PBEsol on HSE06 geometries gives a pair made of titanium incorporated on the hafnium sublattice and an interstitial nitrogen atom in monoclinic hafnium dioxide (charge 0, spin 1/2, about C1 symmetry, nucleus: O with 3 Hf at 2.05 to 2.09 Å, 3.17 Å from the atom with the most spin) (remark: this charge is never the stable one) an isotropic part of the ¹⁷O hyperfine tensor of -8.05 MHz, an electron–nuclear dipolar coupling constant T for ¹⁷O (A∥ = A_iso + 2T) of -6.14 MHz, a ¹⁷O NQCC of -0.93 MHz and a local spin population from Voronoi analysis of 0.037 electrons.